{"formula": "CsYCrCl₆", "sg": "C2", "xc": "r2SCAN+U+rVV10", "cesium electric field gradient (Vzz) [×10²¹ V/m²]": -5.71, "(Vxx − Vyy)/Vzz at the Cs site": 0.05, "magnitude of CQ(Cs) [MHz]": 0.474, "highest nuclear quadrupole resonance frequency of cesium [MHz]": 0.102, "yttrium electric field gradient (Vzz) [×10²¹ V/m²]": -3.23, "(Vxx − Vyy)/Vzz at the Y site": 0.44}